trigonal Nb₅V₁₃Au₉C₁₂ (P3m1, trigonal) was studied in r²SCAN, where its volume equals 12.5 Å3/atom. Within HSE06, tetragonal BeIn₂S₄ (I4̄, tetragonal) is found to have a ΔHf of -0.80 eV atom⁻¹. tetragonal Li₂TiTaAl₄ (P4/mmm, tetragonal) was studied in r²SCAN, where its bulk modulus equals 84 GPa. Within r²SCAN+U, monoclinic NaLiCu₂Si₄O₁₂ (C2/m, monoclinic) is found to have a ρ_calc of 3.38 g/cm³ and an energy relative to competing phases of 60 meV atom⁻¹. cubic Y₂Ni₂O₇ (Fd3̄m, cubic) (ion: O, by: vacancy, directions: 3) was studied in a learned potential (on structures that it relaxed and DFT didn't), where its MLIP migration energy for three-dimensional vacancy-mediated O diffusion equals 1.13 eV. monoclinic LaTh₂C₆ (C2/c, monoclinic) was studied in r²SCAN, where its area-weighted mean surface energy from the Wulff construction equals 0.94 J/m^2, its fractional area of the dominant set of symmetry-equivalent faces on the Wulff polyhedron equals 63 %, its degree of flatness of the equilibrium particle shape equals 1.13, its elongation of the Wulff shape equals 1.02, its equilibrium morphology sphericity equals 0.81 and its E_f of a 5 nm nanoparticle equals -0.220 eV atom⁻¹. the tetragonal MgTa₄C₅(001) surface (I4/m, tetragonal) was studied in r²SCAN, where its E_surf equals 1.55 J/m^2. Within r²SCAN, the hexagonal RbZnP(112̄4) surface (P6₃/mmc, hexagonal) is found to have an IP of 3.25 eV.